DFT results

With DFT (r2SCAN), we obtain for Ba3Tm4O9 [R32] a conduction-band effective mass of 1.10 m_e. Calculations on La2ONAt [C2/m] with r2SCAN+rVV10 yield a magnitude of the N quadrupole coupling constant of 0.296 MHz, a highest N NQR frequency of 0.232 MHz, an astatine electric field gradient (V_zz) of 14.2 ×10²¹ V/m² and a quadrupole asymmetry parameter for astatine of 0.74. With r2SCAN+U, we obtain for LiCeIn2Br6 [P21/c] a saturation magnetization of 0.036 T. With DFT (r2SCAN), we obtain for VMnFeCo [F-43m] an imaginary part of the interband dielectric function at 3 eV of 18 and an imaginary part of the interband dielectric function at 5 eV of 6.7. Calculations on Tl2VI4Br2 [C2/m] with r2SCAN+U+rVV10 shifted to the HSE06 gap yield a theoretical energy difference ΔE (absorption onset minus band gap) of 0.09 eV, a lowest photon energy with direct absorption coefficient α_dir ≥ 10 μm⁻¹ of 1.32 eV and an ideal solar cell efficiency η (thickness L = 0.5 μm, direct absorption) of 29.8 %. Calculations on Cs2PdRh2S4 [Fmmm] with r2SCAN+rVV10 yield an energy above the convex hull of 28 meV/atom, an E_coh of 4.17 eV per atom and a calculated density of 5.13 g/cc. With DFT (r2SCAN), we obtain for FeCo2 [I4/mmm] a magnetic moment per atom of 2.2 Bohr magnetons per atom. Calculations on Ca2Mg2CuP3 [P63/mmc] with DFT (r2SCAN) yield an energy above the convex hull of 15 meV/atom, an E_coh of 3.78 eV per atom and a calculated density of 2.93 g/cc. Calculations on Ba4Pd2PtO10 [P21/c] with DFT (r2SCAN) yield an electron effective mass along the b axis of 1.8 m_e, an electron effective mass at 13° from the c axis of 4.6 m_e and an electron eff. mass (13° off the (100) normal) of 15 m_e. Calculations on RaGd2PtO5 [P4/mbm] with DFT (r2SCAN) yield a mean Bader atomic volume of radium of 24.7 Å3, a mean Bader atomic volume of gadolinium of 13.9 Å3, a mean Bader atomic volume of platinum of 18.2 Å3 and a mean Bader atomic volume of oxygen of 12.3 Å3. With r2SCAN+rVV10, we obtain for BaPaBr6 [C2/m] a mean Bader atomic volume of barium of 29.3 Å3, a mean Bader atomic volume of protactinium of 20.7 Å3 and a mean Bader atomic volume of bromine of 41.9 Å3. Calculations on Cu6Br5Cl [P3m1] with r2SCAN+rVV10 yield a nearest-neighbour Cu–Cl distance of 2.31 Å and a nearest-neighbour Cu–Br distance of 2.46 Å. With DFT (r2SCAN), we obtain for ZrTaNi2 [Amm2] a mean Bader atomic volume of zirconium of 13.5 Å3, a mean Bader atomic volume of tantalum of 16.1 Å3 and a mean Bader atomic volume of nickel of 16.0 Å3. With DFT (r2SCAN), we obtain for LaRhSe [P3m1] a bulk modulus B_0 of 108 GPa. Calculations on La3Ag2In2 [C2/m] with DFT (r2SCAN) yield a hyperbolic window width of 0.00 eV and an absorptive part ε_2 of the interband dielectric function averaged from 800 to 2500 nm of 39. Calculations on Pt5SiSb [P4/mmm] with DFT (r2SCAN) yield an elastic constant C11 of 284 GPa, an elastic constant C12 of 220 GPa, an elastic constant C13 of 159 GPa, an elastic constant C33 of 266 GPa, an elastic constant C44 of 2.6 GPa and an elastic constant C66 of 120 GPa. Calculations on La2YNi2B2N3 [I4/mmm] with DFT (r2SCAN) yield a bare conduction-electron plasma energy E_p of 3.88 eV, a minimum Drude plasma frequency over polarization directions of 2.70 eV, a first (lowest) plasmon energy of 13.05 eV, a solar energy absorption of an opaque layer of 56 %, a luminous transmittance of a 10 nm thick film of 44 % and a hyperbolic window width of 0.00 eV. Calculations on Au2ZnAl [P4mm] with DFT (r2SCAN) yield an elastic constant C11 of 125 GPa, an elastic constant C12 of 103 GPa, an elastic constant C13 of 90.2 GPa, an elastic constant C33 of 255 GPa, an elastic constant C44 of 57.1 GPa and an elastic constant C66 of 53.9 GPa. Calculations on Ba2LaGaTe5 [P-1] with r2SCAN+rVV10 yield a conduction-band effective mass of 0.55 m_e. With DFT (r2SCAN), we obtain for Y2Ni4Ge3P [P4mm] a nearest-neighbour Ni–P distance of 2.25 Å, a nearest-neighbour Ni–Ge distance of 2.32 Å, a nearest-neighbour Y–Ni distance of 3.02 Å and a nearest-neighbour Y–Ge distance of 3.08 Å. With r2SCAN+rVV10, we obtain for 3R-molybdenum sulfide selenide a mean Bader atomic volume of molybdenum of 13.1 Å3, a mean Bader atomic volume of selenium of 23.1 Å3 and a mean Bader atomic volume of sulfur of 21.4 Å3. Calculations on 9R sodium with DFT (r2SCAN) yield a mean Bader atomic volume of sodium of 26.8 Å3. With DFT (r2SCAN), we obtain for V12MoGe3 [Pmmm] a reflectance at 450 nm of 59 %, a reflectance at 550 nm of 60 %, a reflectance at 633 nm of 61 % and a reflectance at 650 nm of 62 %. Calculations on Zr4GaC2S [P-6m2] with DFT (r2SCAN) yield a sulfur electric field gradient (V_zz) of 2.87 ×10²¹ V/m², a quadrupole asymmetry parameter for sulfur of 0.00, a magnitude of the S quadrupole coupling constant of 4.82 MHz and a highest S NQR frequency of 2.41 MHz.